Computed values

## CaMgPN3 (Cm), 1 + 1 superlattice
r²SCAN results
mean distance from Mg to its 4 nearest neighbours: 2.231 Å
mean distance from Ca to its 4 nearest neighbours: 2.303 Å